DFT results

[r²SCAN] Mg2Pt (I4/mcm, No. 140): volume = 18.8 Å³/atom
[r²SCAN] SrAl(BO3)F2 (P-62c, No. 190): density = 3.99 g/cm³, energy above competing phases = 33 meV/atom, cohesive energy = 6.15 eV/atom